r2SCAN+rVV10 on rev-vdW-DF2 geometries predicts that an ordered monolayer of the carboxylic acid C7H6O2 (R-COOH → RCOO* + ½ H2, R = phenyl) on bare Cu(111) substrate (molecular coverage 3.64 nm⁻², 1 per periodic cell) (remark: not checked against measurements) has a ΔE_rxn per molecule (vs uncoated surface + gas, negative if favourable) of -1.12 eV and a φ (uncoated substrate) of 4.95 eV.